First-principles data

Within r2SCAN meta-GGA, tetragonal In₂AlN₂ (space group P4₂/mmc) is found to have a magnetic moment of 0.00 μ_B/atom.

Y4TiF16 (space group P-1) was studied in r²SCAN+rVV10, where its volume equals 13.3 Å^3/atom.

orthorhombic Tb₃V (space group Pnma) was studied in r2SCAN meta-GGA, where its formation enthalpy equals 0.15 eV per atom.

Within r²SCAN+rVV10, monoclinic Pb₂ZrO₅ (space group P2₁/c) is found to have a formation enthalpy of -2.09 eV per atom.

monoclinic Ti₂VO₆ (space group Cc) was studied in r²SCAN+U, where its formation enthalpy equals -3.01 eV per atom.

Sr4ZrN4 (space group P21/c) (no spin) was studied in r2SCAN meta-GGA, where its formation enthalpy equals -1.13 eV per atom.

Within r²SCAN+U+rVV10, tetragonal CuAl₂O₄ (copper(II) aluminate) (space group P4₂/mcm) is found to have a shear modulus of 38 GPa and a Young's modulus of 104 GPa.

Au5SbS4 (space group Cmc21) was studied in r²SCAN+rVV10, where its volume equals 21.7 Å^3/atom.

Within r²SCAN+U, cubic Cu₂MgO₄ (space group Fd3̄m) is found to have a ρ_calc of 5.01 g/cm³ and a decomposition energy ΔEd (compound minus competing phases) of 78 meV atom⁻¹.

tetragonal Fe₃SnSi (space group P4/nmm) was studied in r2SCAN meta-GGA, where its formation enthalpy equals -0.10 eV per atom.

monoclinic Cu₂CoSbO₅ (space group Cm) was studied in r²SCAN+U+rVV10, where its formation enthalpy equals -1.15 eV per atom.

Within r2SCAN meta-GGA, monoclinic CaZr₅C₃ (space group C2/m) is found to have a ρ_calc of 5.36 g/cm³, a decomposition energy ΔEd (compound minus competing phases) of 73 meV atom⁻¹, a cohesive energy per atom of 6.60 eV per atom and a DOS at the Fermi level of 0.42 per eV per atom.